First-principles data

compound  symmetry  case  functional  result
Mn1 Mo1 Ni1 Pt1  Pmmm, #47  fixed VMoPtNi cell  PBEsol+DMFT  largest screened d-shell local moment in the paramagnetic phase 1.783 μB; maximum instantaneous local moment of a d shell 2.648 μB; quasiparticle mass enhancement 2.816
Co7 Rh1  P-6m2, #187  -  PBEsol+DMFT  largest screened d-shell local moment in the paramagnetic phase 0.822 μB; maximum instantaneous local moment of a d shell 1.638 μB; quasiparticle mass enhancement 2.141
L21 TiCo2Ga  -  -  PBEsol+DMFT  largest screened d-shell local moment in the paramagnetic phase 0.372 μB; maximum instantaneous local moment of a d shell 1.577 μB; quasiparticle mass enhancement 1.709
Ca1 La2 O6 Rh1  R-3, #148  -2.25% isotropic strain within the (0001) plane  PBEsol+DMFT  largest screened d-shell local moment in the paramagnetic phase 0.805 μB; maximum instantaneous local moment of a d shell 1.398 μB
VNi7  Fm-3m  +3% biaxial strain in the (001) plane  PBEsol+DMFT  largest screened d-shell local moment in the paramagnetic phase 0.347 μB; maximum instantaneous local moment of a d shell 1.942 μB; quasiparticle mass enhancement 1.872
Hf1 N4 Ti2 V1  R3m, #160  -3% isotropic strain within the (0001) plane  PBEsol+DMFT  largest screened d-shell local moment in the paramagnetic phase 1.088 μB; maximum instantaneous local moment of a d shell 2.058 μB; quasiparticle mass enhancement 1.871
B1 Bi1 O1 V1  P4/nmm, #129  -  PBEsol+DMFT  largest screened d-shell local moment in the paramagnetic phase 1.989 μB; maximum instantaneous local moment of a d shell 2.360 μB
Nb2GaC MAX phase  P63/mmc  -  PBEsol+DMFT  largest screened d-shell local moment in the paramagnetic phase 0.070 μB; maximum instantaneous local moment of a d shell 1.695 μB; quasiparticle mass enhancement 1.082
Co4 La3 Lu1 Sn2  Amm2, #38  external pressure of 4.5 GPa  PBEsol+DMFT  largest screened d-shell local moment in the paramagnetic phase 0.391 μB; maximum instantaneous local moment of a d shell 1.457 μB; quasiparticle mass enhancement 1.546
Al1 Fe1 Hf1 Rh1  F-43m, #216  -  PBEsol+DMFT  largest screened d-shell local moment in the paramagnetic phase 0.104 μB; maximum instantaneous local moment of a d shell 1.637 μB
Fe2S3  R-3  -  PBEsol+DMFT  largest screened d-shell local moment in the paramagnetic phase 0.665 μB; maximum instantaneous local moment of a d shell 1.747 μB; quasiparticle mass enhancement 1.716
Ti2WP2  P4/mbm  -  PBEsol+DMFT  largest screened d-shell local moment in the paramagnetic phase 0.111 μB; maximum instantaneous local moment of a d shell 1.610 μB; quasiparticle mass enhancement 1.090
Ag1 Cu2 Se4 V1  P-42m, #111  -  PBEsol+DMFT  largest screened d-shell local moment in the paramagnetic phase 0.066 μB; maximum instantaneous local moment of a d shell 1.770 μB
L10 RhMn  -  -  PBEsol+DMFT  largest screened d-shell local moment in the paramagnetic phase 3.104 μB; maximum instantaneous local moment of a d shell 3.395 μB
Hf1 Mo1 Pd1 Ti1  P4mm, #99  +2.4% isotropic strain within the (001) plane  PBEsol+DMFT  largest screened d-shell local moment in the paramagnetic phase 0.121 μB; maximum instantaneous local moment of a d shell 1.739 μB; quasiparticle mass enhancement 1.112
Fe2Ir4GaAl  P4/mmm  -  PBEsol+DMFT  largest screened d-shell local moment in the paramagnetic phase 2.889 μB; maximum instantaneous local moment of a d shell 3.031 μB